Computed values

## the reactant complex of the gas-phase protolysis HfI4 + (CH3)3CNH2 → Hf((CH3)3CNH)I3 + HI, singlet
ωB97X-D3(BJ) results
d(H–I) for the bond formed by the reaction: 2.78 Å
Mayer bond order for the hydrogen–iodine bond established in the course of the reaction: 0.02